DFT results

| compound | space group | system | method | total magnetization of the cell [Bohr magnetons] | max. atomic spin moment m_s [Bohr magnetons] |
|---|---|---|---|---|---|
| β-Ga2Se3 | Cc | Hg substituting for Ga (site 2 of 2), 1 in 20 | r²SCAN+rVV10 | 0.970 | 0.256 |